(001)-oriented SnF4 surface, top Sn atom (originally bonded to 6 F) carrying 2 NMe3, 1.65 nm² slab cell
functional: r2SCAN+rVV10
remark: a state may be metastable
atomic charge of Sn from Bader analysis: 2.60 e
total net charge on the ligands (Bader): 0.53 e
distance the Sn atom is displaced outwards: 3.79 Å
shortest tin–surface bond length: 2.24 Å
number of remaining Sn–surface bonds: 1

AsGa in F-43m, ordered alloy with Ge substituting for 1 of 8 Ga atoms, cell formula Ga7GeAs8, SG F-43m, charge 0, shear plane (111), shear direction [11-2], other σ_ij = 0
functional: r2SCAN
length of the most stretched Ga–As bond at 0% shear strain: 2.462 Å
length of the most stretched Ga–As bond at 1.4% shear strain: 2.464 Å
length of the most stretched Ga–As bond at 3.5% shear strain: 2.469 Å
length of the most stretched Ga–As bond at 7% shear strain: 2.478 Å
length of the most stretched Ga–As bond at 10.5% shear strain: 2.487 Å
length of the most stretched Ga–As bond at 14% shear strain: 2.496 Å

hydroxylated bixbyite In2O3(111), with 3.4 bridging OH per nm², C atom (in C5HF6O2; bonded to 3 F and C; C-F 1.33 to 1.37 Å, C-C 1.54 Å) of reacted hexafluoroacetylacetone (enol) (split into C5HF6O2 (on In) and H (on O)), coverage 0.56 per nm²
functional: r2SCAN+rVV10
remark: other products may be lower
vertical position with respect to the top non-H surface atom prior to adsorption: 1.6 Å

Hf(NMe2)4 adsorbed on bare 4H-SiC(11-20), intact molecule, surface coverage 0.93 nm^-2
functional: rev-vdW-DF2//r2SCAN+rVV10
remark: the same calculation in r2SCAN+rVV10 missed its lab check; partly dissociated, with a bond stretched by over 18%
adsorption energy, defined as E(adsorbate/surface) − E(surface) − E(free adsorbate): -5.05 eV

sublimation 1/2 Mg2(C9H21Si2)4(s) → MgC18H42Si4(g) (C9H21Si2 has SMILES C[Si](C)(C)C=C[CH-][Si](C)(C)C), molecular P21 phase with a 2-formula-unit primitive cell
functional: rev-vdW-DF2
remark: this method missed its lab check on differences between like compounds; this functional's sublimation energies depend on the pseudopotentials
sublimation energy at 0 K without ZPE: 164.1 kJ/mol
molar enthalpy of sublimation at T = 298 K, taken as the electronic sublimation energy minus 2RT: 159.1 kJ/mol

the aqueous cleavage of the Si-O bond of Si(CH3)3-OH (a cluster model of a low-k organosilicate) by acid hydrolysis with H3O⁺, 3 further explicit waters, etchant at 1 mol/L, direct path with no adduct
functional: ωB97M-V/SMD//B3LYP-D4
remark: this method missed its lab check; probably too high, as the hydronium must stay beside the bond
complexation free energy at 25 °C (reactant complex minus separated reactants): 31.0 kJ/mol
Gibbs energy of the transition state relative to the separated reactants (Si-O forms and Si-O breaks, 25 °C): 66.8 kJ/mol

(100) surface of Si0.5Ge0.5, reconstructed p(2×2) with buckled dimers and initially bare, after adsorbing 4.9 Cl per square nanometre, reaction Cl(g) → Cl(surface), 1.23 nm² slab cell
functional: HSE06//r2SCAN+rVV10
remark: r2SCAN+rVV10 missed its lab check on metals; one random arrangement of the alloy
average reaction energy from zero to this coverage: -3.66 eV

bare amorphous Al2O3, O atom (bonded to C, and to Al of the surface) of intact adsorbed acetic acid, coverage 0.90 per nm²
functional: HSE06 ΔSCF on r2SCAN+rVV10 geometries
remark: not checked against measurements; one small patch, and a learned potential made the glass; at best metastable, as a reacted form is lower
O 1s BE shift (reference: O attached to C in AcOH vapor): 1.21 eV

melt-quenched amorphous InGaZnO4 (quench rate 3 K/ps), In atom (bonded to 5 O; 2.62 Å from the defect) (the higher in coupling of 2 such) at interstitial H (charge +1; as a hydroxyl; nearest metals In at 2.6 Å, In at 2.6 Å, In at 2.6 Å, Zn at 2.7 Å and Zn at 3.0 Å)
functional: LAK on r2SCAN geometries
remark: such values missed their lab check, which had only other elements; a learned potential made the glass
¹¹⁵In quadrupole coupling C_Q (eQV_zz/h): -207 MHz

atomic H adsorbate on the Si termination of NbSi2(10-12) after preadsorption of O to an areal density of 13.7 atoms/nm², slab cell with a surface area of 1.53 nm²
functional: rev-vdW-DF2
remark: the surface itself rearranges; the layer rearranges into a lower form than its reference; may include a further rebuilding of the surface
shortest adsorbate-to-substrate H–Si bond distance: 1.61 Å
shortest adsorbate-to-substrate H–Nb bond distance: 1.95 Å

cubic Y2O3 in Ia-3, Zn on Y's site, charge -2, spin 1/2, on the Y site with 6 O at a mean 2.28 Å, about C1 symmetry, nucleus: O with 1 Zn at 2.01 Å and 3 Y at 2.23 to 2.29 Å, 2.01 Å from the atom with the most spin
functional: HSE06
remark: this charge is never the stable one
principal component of A(¹⁷O) with the smallest absolute value: -46.8 MHz
intermediate-magnitude principal value of the ¹⁷O hyperfine tensor: -47.5 MHz
¹⁷O principal hyperfine coupling constant (largest in magnitude): -76.4 MHz
core-polarisation term of the isotropic ¹⁷O HFCC: 7.31 MHz

clean Ru(0001), band of the bend of CH bonded to two C and Ru (the 6th highest in wavenumber of 7 such; 3 modes per cell) at the reacting site after the step C5H5* → C5H4* + H* (earlier: Cp is adsorbed alone), 1.0 nm² per periodic cell
functional: r2SCAN+rVV10
remark: the product may have lower forms
relative contribution of the named vibration to the band: 74 %